Calculated properties

compound  space group  case  functional  remark  result
Pb4Zn2S3Se3  C2/m  -  r2SCAN  -  mean electron effective mass 0.26 m_e
Mg₂Au₂Ga  #71  -  WC  -  density of states within about 0.2 eV of the Fermi level 0.280 states/eV per atom
Pb₂CdSnS₄  #99  +1.5% (001) biaxial strain  r2SCAN  -  strain normal to the (001) plane -0.645 %
AlB₃N₂P₂  #25  -  PET-MAD-S 1.6 (machine-learned potential)  -  volume 11.7 Å³/atom
Pb2ZnS2Se  Cmc21  -  MACE-MPA-0 (machine-learned potential)  -  volume 29.9 Å³/atom
Mg₆SnO₈  #225  +0.75% (001) biaxial strain  r2SCAN0  -  computed smallest direct gap 6.723 eV
Mo₂SSe₃  #156  -1.5% (0001) biaxial strain  GFN1-xTB (tight binding)  doubtful: it relaxed to a cell whose proportions differ from the given one's by over 8%  energy relative to the unstrained cell 4.640 meV/atom; mean in-plane stress, positive in tension -2.560 GPa
TaMoSi₂C₄  #156  P3m1 ordered phase, 20% dissimilar pairs  r2SCAN  -  density of states within about 0.4 eV of the Fermi level 0.375 states/eV per atom
LiHgSeH  #166  -  PBEsol+D3(BJ)  doubtful: it includes the strain energy of another functional's geometry  formation energy -0.29 eV/atom
Y₈ON  #5  -  PET-OMat-S (machine-learned potential)  -  volume 29.0 Å³/atom
Cd6Zn2Se5Te3  P3m1  -  r2SCAN  -  volume 29.6 Å³/atom
B₃N₂As  #155  -1.5% (0001) biaxial strain  GFN1-xTB (tight binding)  doubtful: it relaxed to a cell whose proportions differ from the given one's by over 8%  computed band gap 1.58 eV
WV2S2Se4  P3m1  -  r2SCAN+rVV10  -  largest spin moment on one atom 1.085 μB
C₄Br₂F₆Te  #15  -  SG4  doubtful: it includes the strain energy of another functional's geometry  formation energy -0.73 eV/atom
ZrCuSiP  #129  -  HSE06  -  density of states within about 0.2 eV of the Fermi level 0.120 states/eV per atom
PdAuIn  #74  -  r2SCAN  -  volume 20.8 Å³/atom